Calculations on the reaction O-H* + O-B(OiPr)2* → (O)2B(OiPr)* + iPrOH (later ligand exchange; following O-H* + B(OiPr)3 → O-B(OiPr)2* + iPrOH; the grafted B is bonded to one O of the surface) on non-crystalline SiO2 bearing 4.1 surface OH groups per nm² (1.45 nm² cell) with transition-state theory on rev-vdW-DF2//r2SCAN+rVV10 (remark: r2SCAN+rVV10 missed its lab check on barriers; one patch of a glass that a learned potential made; the products lie above the transition state) yield a log₁₀(k/s⁻¹) for barrier crossing at 100 °C of 2.8, a log₁₀(k/s⁻¹) for barrier crossing at 200 °C of 4.8, a log₁₀(k/s⁻¹) for barrier crossing at 300 °C of 6.1 and a log₁₀(k/s⁻¹) for barrier crossing at 400 °C of 7.0.